| crystal | system | method | remark | result |
|---|---|---|---|---|
| clean Cu(100) | ordered monolayer of the alkyne C20H38 (R-C≡CH → RCC* + ½ H2, R = octadecyl), 1-molecule cell, 3.94 molecules/nm² | r2SCAN+rVV10 on rev-vdW-DF2 geometries | not checked against measurements | reaction energy per molecule relative to the uncoated surface and gas-phase molecules (negative = favorable) -2.92 eV; work function of the unfunctionalized surface 4.66 eV |
| clean Mo(110) | reaction Ru(EtCp)2 → Ru(EtCp)* + EtCp* (Ru(EtCp)2 = bis(ethylcyclopentadienyl)ruthenium) at a full inhibitor layer of pyridine (bound by pyridine → C5H4N* + ½ H2; 4.6 per nm²), lateral cell area 1.54 nm², under 10 Pa of gas | transition-state theory on optB88-vdW//r2SCAN+rVV10 | not checked against measurements; from a constrained structure, not a true saddle; with estimated vibrations | log10 of the rate constant from the adsorbed state in s⁻¹ at 250 °C -51.7 |
| clean W(110) | reaction EtSH → C2H5S* + H* (by C-H scission; EtSH = ethanethiol), A = 1.13 nm² per cell | r2SCAN+rVV10 | - | dTS(C–H) of the bond cleaved in the reaction 1.49 angstrom; lower bound on the imaginary frequency along the reaction coordinate at the transition state 1111 cm^-1 |
| N vacancy close to the Si(001)/Si3N4 interface | 0.5 Å into Si from interface 2, 3-fold Si-coordinated site | HSE06 | one site in one model | total spin moment in charge state 0 1 Bohr magnetons; nearest Si–Si spacing across the vacancy for q = 0 2.40 angstrom; Hirshfeld spin on the main spin-bearing atom, Si, q = 0 0.25 Bohr magnetons |
| wurtzite AlN alloyed with Y at 8.33% of the cation sites | film orientation (0001), +1% biaxial strain, Al44Y4N48 simulation cell, one quasi-random structure | LDA | the same calculation in r2SCAN+rVV10 missed its lab check | optical dielectric constant normal to the c-axis 4.78; ε∞ parallel to c 4.96 |
| Ge(SiH3)(OH)2-H + HO2⁻ reaction (Ge-H oxidation in water, cluster model of SiGe) | +3 explicit H₂O, c(etchant) = 1 mol/L, stepwise oxidation, alternative to the most favorable path found | ωB97M-V/SMD//B3LYP-D4 | this method missed its lab check; probably too high, as this functional overestimates saddles with a long O-O bond; ωB97M-V's barriers for Ge and SiGe are far above those from measured etch rates | largest free energy barrier at 25 °C measured from the reactants or any preceding minimum 104.1 kJ mol⁻¹ |
| cyclo[CH2CH2CH2CHCH] adsorbed on Si-terminated C49-TiSi2(021) (axes a < c < b) | - | detailed balance with unit sticking on optB88-vdW//rev-vdW-DF2 | the same calculation in rev-vdW-DF2 missed its lab check on binding energies | base-10 logarithm of the desorption rate constant in s⁻¹ at 200 °C 5.4; base-10 logarithm of the desorption rate constant in s⁻¹ at 300 °C 7.6; base-10 logarithm of the desorption rate constant in s⁻¹ at 400 °C 9.1 |
| ZrO2 (polar orthorhombic Pca2₁) doped with Zn on 3.12% of the cation sublattice and charge-balanced by vacancies on 1.56% of O sites | film orientation (001), -2% biaxial strain, Zr31ZnO63 simulation cell, one quasi-random structure | r2SCAN | not checked against measurements | orientationally averaged static dielectric constant, clamped cell 24.8; static dielectric constant normal to the film at fixed strain 29.0; mean high-frequency relative permittivity 5.00; long-axis (a) static dielectric constant, strain-clamped 20.5; clamped static relative permittivity along b 24.8; static dielectric constant along the polar c axis at fixed strain 29.0 |
| Al(C2H5)3 adsorbed on Al-terminated θ-CuAl2(001) precovered with 2.2 acac per nm² | 1.83 nm² cell, acac: acetylacetonate | r2SCAN+rVV10//rev-vdW-DF2 | the same calculation in rev-vdW-DF2 missed its lab check on clean surfaces; the surface itself rearranges; the layer rearranges into a higher form than its reference, and a lower one may exist; the layer has a lower arrangement that the search missed; the clean surface's cell may differ in width; it binds differently on the clean surface | change in adsorption energy relative to the clean surface (positive = weaker binding) 0.44 eV |
| amorphous multicomponent oxide with In, Ga and Zn cations in a mole ratio of 3:1:2 | In atom (bonded to 5 O; 2.76 Å from the defect) at interstitial H (charge -1; as a hydroxyl; nearest metals Zn at 2.3 Å, Zn at 2.5 Å, In at 2.8 Å, In at 2.8 Å and Zn at 2.9 Å) | HSE06 on r2SCAN geometries | such values missed their lab check, which had only other elements; a learned potential made the glass; it may ionize in a larger cell; metals trap two of the electrons, and in HSE06 such forms are almost never as stable as charge +1 | quadrupole coupling constant C_Q of ¹¹⁵In 191 MHz |
| aqueous conversion of [Ca(H3SiO4)(H2O)6]⁺ (pentagonal bipyramidal, singlet, ligand bound by 1 O, protonated at O ×3) to [Ca(H3SiO4)(H2O)5]⁺ (octahedral, singlet, ligand bound by 1 O, protonated at O ×3) | balanced by liquid water; ligand, in any protonation state: silicate | LC-ωPBE-D3(BJ)/SMD//B3LYP-D4 with no outer waters | not checked against measurements | standard Gibbs free energy change at 25 °C -5.5 kJ mol⁻¹ |
| the gas-phase dissociative electron attachment e⁻ + ClF3 → ClF2⁻ + F | - | ωB97M-V//ωB97X-D3(BJ) | not checked against measurements | thermodynamic energy threshold E_thr at 0 K -2.63 eV |